DFT results

We ran PBE+D3(BJ) on monoclinic ordered MoS0.75SeTe0.25 (No. 6) (-0.5% axial strain in the [010] direction) and found that its lattice constant a is 5.633 Å, its lattice constant b is 3.239 Å, its lattice constant c is 12.63 Å, its density is 6.653 g/cm³, its mean distance to the nearest neighbour is 2.468 Å and its shortest distance from Se to its first shell of neighbours is 2.523 Å.

When cristobalite-type BAsO4 (I-4) (+1.5% biaxial strain in the (001) plane) is calculated with DFT (PBEsol), the calculated band gap is 4.34 eV.